DFT results

| crystal | functional | remark | result |
|---|---|---|---|
| a-P–Te (15 at.% P and 85 at.% Te) | r2SCAN+rVV10 | a learned potential made the glass | density 5.474 g/cm3; Young's modulus E 20.1 GPa; mean coordination number (MCN) 2.38; mean bond length ⟨d⟩ 2.747 Å; per-atom formation energy 0.146 eV per atom |
| a-Ge–Sb–Se (25 at.% Ge, 7 at.% Sb and 68 at.% Se) | r2SCAN+rVV10 | a learned potential made the glass | density 4.321 g/cm3; Young's modulus E 15.2 GPa; mean coordination number (MCN) 2.58; mean bond length ⟨d⟩ 2.421 Å; per-atom formation energy -0.181 eV per atom |
| amorphous Ge49Sb18Se33 | r2SCAN+rVV10 | a learned potential made the glass | density 5.142 g/cm3; Young's modulus E 38.6 GPa; mean coordination number (MCN) 3.24; mean bond length ⟨d⟩ 2.557 Å; per-atom formation energy -0.00995 eV per atom |
| amorphous tin indium zinc oxide (Sn₀.₄₅In₀.₃₈Zn₀.₁₇O₁.₆₄) | r2SCAN+rVV10 | a learned potential made the glass | density 6.533 g/cm3; Young's modulus E 109 GPa; average number of nearest neighbors per cation 5.50; mean bond length ⟨d⟩ 2.090 Å; per-atom formation energy -1.74 eV per atom |
| a-HfTeOx (Hf:Te = 32:68) | r2SCAN+rVV10 | a learned potential made the glass | density 6.280 g/cm3; Young's modulus E 58.1 GPa; average number of nearest neighbors per cation 4.74; mean bond length ⟨d⟩ 2.023 Å; per-atom formation energy -1.93 eV per atom |
| a-Ge–Si–Te (5 at.% Ge, 23 at.% Si and 72 at.% Te) | r2SCAN+rVV10 | a learned potential made the glass | density 4.725 g/cm3; Young's modulus E 17.9 GPa; mean coordination number (MCN) 2.62; mean bond length ⟨d⟩ 2.601 Å; per-atom formation energy 0.0376 eV per atom |
| a-Al₀.₆₄La₀.₂₁Hf₀.₁₅Ox | r2SCAN+rVV10 | a learned potential made the glass | density 5.165 g/cm3; Young's modulus E 130 GPa; average number of nearest neighbors per cation 5.40; mean bond length ⟨d⟩ 2.062 Å; per-atom formation energy -3.44 eV per atom |
| a-In₀.₅₁Sn₀.₂₈Si₀.₂₁Ox | r2SCAN+rVV10 | a learned potential made the glass | density 5.796 g/cm3; Young's modulus E 99.9 GPa; average number of nearest neighbors per cation 5.30; mean bond length ⟨d⟩ 2.040 Å; per-atom formation energy -2.04 eV per atom |